r2SCAN molecular dynamics predicts that the recoil ejection of WO from the surface of clean (001) surface of monoclinic WO3 (center-of-mass impulse on WO along the outward normal, with its W atom 1.65 Å below the highest atom and 5 W-O bonds to the substrate, cell area 1.08 nm², T = 0 K) (remark: not checked against measurements) has an estimated outward kinetic energy of the ejected WO3 after a recoil of 14.58 eV of 1.94 eV, an estimated outward kinetic energy of the ejected WO3 after a recoil of 16.6 eV of 3.81 eV and an estimated outward kinetic energy of the ejected WO3 after a recoil of 27.66 eV of 13.81 eV.